With r²SCAN, we obtain for monoclinic Sn4In2Ba3 [C2/m] a reflectivity for light of wavelength 450 nm of 56 %, a reflectivity for light of wavelength 550 nm of 52 %, a reflectivity for light of wavelength 633 nm of 50 % and a reflectivity for light of wavelength 650 nm of 50 %.
With r²SCAN, we obtain for tetragonal Sn4Ni3MgSr2 [P-4m2] a reflectivity for light of wavelength 450 nm of 34 %, a reflectivity for light of wavelength 550 nm of 44 %, a reflectivity for light of wavelength 633 nm of 52 % and a reflectivity for light of wavelength 650 nm of 54 %.
Calculations on Ti3NbGa2 [P4/mmm] with r²SCAN yield a reflectivity for light of wavelength 450 nm of 49 %, a reflectivity for light of wavelength 550 nm of 56 %, a reflectivity for light of wavelength 633 nm of 58 % and a reflectivity for light of wavelength 650 nm of 58 %.
Calculations on rhombohedral Ni2CoSr [R-3m] with r²SCAN yield a reflectivity for light of wavelength 450 nm of 49 %, a reflectivity for light of wavelength 550 nm of 50 %, a reflectivity for light of wavelength 633 nm of 50 % and a reflectivity for light of wavelength 650 nm of 51 %.
With r²SCAN, we obtain for orthorhombic Ir2La3Ca [Ibam] a reflectivity for light of wavelength 450 nm of 39 %, a reflectivity for light of wavelength 550 nm of 35 %, a reflectivity for light of wavelength 633 nm of 45 % and a reflectivity for light of wavelength 650 nm of 48 %.
Calculations on BaIr2Zn2 [I4/mmm] with r²SCAN yield a reflectivity for light of wavelength 450 nm of 53 %, a reflectivity for light of wavelength 550 nm of 57 %, a reflectivity for light of wavelength 633 nm of 60 % and a reflectivity for light of wavelength 650 nm of 59 %.
With r²SCAN, we obtain for tetragonal Pt2ErSi2 [I4/mmm] a reflectivity for light of wavelength 450 nm of 44 %, a reflectivity for light of wavelength 550 nm of 50 %, a reflectivity for light of wavelength 633 nm of 53 % and a reflectivity for light of wavelength 650 nm of 56 %.
Calculations on Ti3GaH [Pm-3m] with r²SCAN yield a reflectivity for light of wavelength 450 nm of 47 %, a reflectivity for light of wavelength 550 nm of 52 %, a reflectivity for light of wavelength 633 nm of 55 % and a reflectivity for light of wavelength 650 nm of 56 %.
Calculations on Pt2AuTe3 [P-3m1] with r²SCAN yield a reflectivity for light of wavelength 450 nm of 62 %, a reflectivity for light of wavelength 550 nm of 61 %, a reflectivity for light of wavelength 633 nm of 63 % and a reflectivity for light of wavelength 650 nm of 63 %.
With r²SCAN+rVV10, we obtain for 1T-TaSe2 [P-3m1] a reflectivity for light of wavelength 450 nm of 21 %, a reflectivity for light of wavelength 550 nm of 37 %, a reflectivity for light of wavelength 633 nm of 49 % and a reflectivity for light of wavelength 650 nm of 51 %.
With r²SCAN, we obtain for CaCoGe2 [Cmcm] a reflectivity for light of wavelength 450 nm of 43 %, a reflectivity for light of wavelength 550 nm of 40 %, a reflectivity for light of wavelength 633 nm of 42 % and a reflectivity for light of wavelength 650 nm of 43 %.
With r²SCAN+U, we obtain for trigonal Am2NpO6 [P-3m1] a reflectivity for light of wavelength 450 nm of 12 %, a reflectivity for light of wavelength 550 nm of 13 %, a reflectivity for light of wavelength 633 nm of 10 % and a reflectivity for light of wavelength 650 nm of 10 %.
With r²SCAN, we obtain for monoclinic Pd6P [P21/c] a reflectivity for light of wavelength 450 nm of 54 %, a reflectivity for light of wavelength 550 nm of 56 %, a reflectivity for light of wavelength 633 nm of 60 % and a reflectivity for light of wavelength 650 nm of 61 %.
With r²SCAN, we obtain for orthorhombic Sn5Cu6Y3 [Immm] a reflectivity for light of wavelength 450 nm of 49 %, a reflectivity for light of wavelength 550 nm of 52 %, a reflectivity for light of wavelength 633 nm of 57 % and a reflectivity for light of wavelength 650 nm of 57 %.
With r²SCAN, we obtain for tetragonal GaPd4Y5 [P4/mmm] a reflectivity for light of wavelength 450 nm of 40 %, a reflectivity for light of wavelength 550 nm of 49 %, a reflectivity for light of wavelength 633 nm of 54 % and a reflectivity for light of wavelength 650 nm of 55 %.
Calculations on Rh6Zn5Al [Cmmm] with r²SCAN yield a reflectivity for light of wavelength 450 nm of 50 %, a reflectivity for light of wavelength 550 nm of 47 %, a reflectivity for light of wavelength 633 nm of 46 % and a reflectivity for light of wavelength 650 nm of 46 %.
Calculations on cubic GaRhNiMn [F-43m] with r²SCAN yield a reflectivity for light of wavelength 450 nm of 45 %, a reflectivity for light of wavelength 550 nm of 47 %, a reflectivity for light of wavelength 633 nm of 51 % and a reflectivity for light of wavelength 650 nm of 52 %.
Calculations on orthorhombic Ni5Sc6Ge [Cmmm] with r²SCAN yield a reflectivity for light of wavelength 450 nm of 41 %, a reflectivity for light of wavelength 550 nm of 35 %, a reflectivity for light of wavelength 633 nm of 35 % and a reflectivity for light of wavelength 650 nm of 34 %.
With r²SCAN, we obtain for orthorhombic Zn3Tb [Pnma] a reflectivity for light of wavelength 450 nm of 54 %, a reflectivity for light of wavelength 550 nm of 54 %, a reflectivity for light of wavelength 633 nm of 56 % and a reflectivity for light of wavelength 650 nm of 56 %.
Calculations on monoclinic Ni7Zr3P4 [C2/m] with r²SCAN yield a reflectivity for light of wavelength 450 nm of 47 %, a reflectivity for light of wavelength 550 nm of 50 %, a reflectivity for light of wavelength 633 nm of 51 % and a reflectivity for light of wavelength 650 nm of 51 %.
Calculations on orthorhombic InPt2Mg6 [Immm] with r²SCAN yield a reflectivity for light of wavelength 450 nm of 68 %, a reflectivity for light of wavelength 550 nm of 76 %, a reflectivity for light of wavelength 633 nm of 77 % and a reflectivity for light of wavelength 650 nm of 77 %.
With r²SCAN, we obtain for monoclinic Sc6AsP2Te3 [C2/m] a reflectivity for light of wavelength 450 nm of 33 %, a reflectivity for light of wavelength 550 nm of 33 %, a reflectivity for light of wavelength 633 nm of 34 % and a reflectivity for light of wavelength 650 nm of 35 %.
With r²SCAN, we obtain for MoMnB3 [Cmcm] a reflectivity for light of wavelength 450 nm of 58 %, a reflectivity for light of wavelength 550 nm of 57 %, a reflectivity for light of wavelength 633 nm of 59 % and a reflectivity for light of wavelength 650 nm of 61 %.
Calculations on orthorhombic Pd3La2As [Fmmm] with r²SCAN yield a reflectivity for light of wavelength 450 nm of 44 %, a reflectivity for light of wavelength 550 nm of 45 %, a reflectivity for light of wavelength 633 nm of 48 % and a reflectivity for light of wavelength 650 nm of 49 %.